According to LAK on r2SCAN geometries, an O atom (bonded to 1 In and 2 Zn; 3.28 Å from the defect) at interstitial H (charge +1; as a hydroxyl; nearest metals In at 2.6 Å, In at 2.6 Å, In at 3.0 Å, Ga at 3.0 Å and Zn at 3.3 Å) in amorphous InGaZnO4 of low density (4.75 g/cm³) (remark: such values missed their lab check; a learned potential made the glass) has a ¹⁷O quadrupolar coupling constant C_Q of 4.36 MHz.
According to HSE06 on r2SCAN geometries, an O atom (bonded to 4 In; to 3 In without the defect; 3.51 Å from the defect) at interstitial H (charge +1; as a hydroxyl; nearest metals In at 2.7 Å, In at 2.8 Å, In at 2.8 Å, In at 3.0 Å and In at 3.0 Å) in non-crystalline In-Ga oxide of metal composition In:Ga = 3:1 (remark: such values missed their lab check; a learned potential made the glass; includes a lasting rearrangement of the glass) has a ¹⁷O quadrupolar coupling constant C_Q of 1.79 MHz.
According to DFT-r2SCAN, an O atom (bonded to 4 Zn; 3.55 Å from the defect) at an O vacancy (charge +2; the missing O was bonded to 2 In and 2 Zn; nearest metals In at 2.2 Å, Zn at 2.5 Å, Zn at 2.5 Å, In at 2.7 Å and In at 3.2 Å) in amorphous In-Zn oxide (In:Zn = 1:3) (remark: such values missed their lab check; a learned potential made the glass) has a ¹⁷O quadrupolar coupling constant C_Q of 5.02 MHz and a quadrupole asymmetry parameter η of 0.16.
According to DFT-r2SCAN, an O atom (bonded to 1 In, 2 Ga and 1 Zn at 1.89 to 2.20 Å) in amorphous multicomponent oxide with In, Ga and Zn cations in a mole ratio of 1:1:2 (defect-free, melt-quenched sample 4) (remark: such values missed their lab check; a learned potential made the glass) has a ¹⁷O quadrupolar coupling constant C_Q of -2.46 MHz and a quadrupole asymmetry parameter η of 0.78.